According to r²SCAN, MoSi2-type Hf2Cu in I4/mmm has a density ρ of 12.56 g/cm^3, an energy above the convex hull of competing phases of -41 meV per atom, an E_coh of 5.69 eV per atom and a density of states at the Fermi level of 0.47 per eV per atom.
At the r²SCAN level, Zn35NbO36 in Cm shows a density ρ of 5.69 g/cm^3, an energy above the convex hull of competing phases of 41 meV per atom, an E_coh of 3.85 eV per atom and a density of states at the Fermi level of 0.05 per eV per atom.
At the r²SCAN level, Ir2Ga4In12O15 in Pnn2, No. 34 shows a density ρ of 7.54 g/cm^3, an energy above the convex hull of competing phases of -13 meV per atom and an E_coh of 4.49 eV per atom.
At the r²SCAN+rVV10 level, SiSe in C2/m, No. 12 shows a density ρ of 3.39 g/cm^3, an energy above the convex hull of competing phases of 99 meV per atom, an E_coh of 4.04 eV per atom and a density of states at the Fermi level of 0.03 per eV per atom.
At the r²SCAN level, BaSe2S in P-42_1m, No. 113 shows a density ρ of 4.82 g/cm^3, an energy above the convex hull of competing phases of 47 meV per atom and an E_coh of 3.72 eV per atom.
At the r²SCAN level, Ga4Ti3 in P2/m, No. 10 shows a density ρ of 6.48 g/cm^3, an energy above the convex hull of competing phases of 9 meV per atom, an E_coh of 4.13 eV per atom and a density of states at the Fermi level of 0.57 per eV per atom.
According to r²SCAN, TaBa2Li3N4 in C2/c, No. 15 has a density ρ of 5.73 g/cm^3, an energy above the convex hull of competing phases of -9 meV per atom and an E_coh of 4.62 eV per atom.
According to LDA, CuCoZr4 in P4/mcc, No. 124 has a density ρ of 7.72 g/cm^3, an energy above the convex hull of competing phases of -8 meV per atom and a density of states at the Fermi level of 1.09 per eV per atom.
At the r²SCAN level, Bi4Sr10O3 in I4/mmm, No. 139 shows a density ρ of 5.82 g/cm^3, an energy above the convex hull of competing phases of 86 meV per atom, an E_coh of 3.77 eV per atom and a density of states at the Fermi level of 0.38 per eV per atom.
According to r²SCAN+rVV10, ZrNbGa in I4/mmm has a density ρ of 7.51 g/cm^3, an energy above the convex hull of competing phases of 0 meV per atom, an E_coh of 5.78 eV per atom and a density of states at the Fermi level of 0.85 per eV per atom.
According to r²SCAN+rVV10, Th5GeSe4 in Immm, No. 71 has a density ρ of 9.74 g/cm^3, an energy above the convex hull of competing phases of 5 meV per atom, an E_coh of 6.28 eV per atom and a density of states at the Fermi level of 0.64 per eV per atom.
At the r²SCAN level, ZrHfO in P2_1/c, No. 14 shows a density ρ of 10.16 g/cm^3, an energy above the convex hull of competing phases of 23 meV per atom, an E_coh of 6.90 eV per atom and a density of states at the Fermi level of 0.28 per eV per atom.
At the r²SCAN+D4 level, rhombohedral Al4C3 in R-3m, No. 166 shows a density ρ of 3.00 g/cm^3 and an energy above the convex hull of competing phases of -226 meV per atom. When it is measured, the density is 2.99 g/cm³ (specific gravity).
At the PBEsol level, AlNb4C2 in Cmcm, No. 63 shows a density ρ of 7.28 g/cm^3 and a density of states at the Fermi level of 0.43 per eV per atom.
At the r²SCAN level, Ni2TmP2 in I4/mmm, No. 139 shows a density ρ of 8.54 g/cm^3 and a density of states at the Fermi level of 0.28 per eV per atom.
At the r²SCAN level, Al3CuTi2 in R-3m, No. 166 shows a density ρ of 4.40 g/cm^3, an energy above the convex hull of competing phases of -6 meV per atom, an E_coh of 4.45 eV per atom and a density of states at the Fermi level of 0.40 per eV per atom.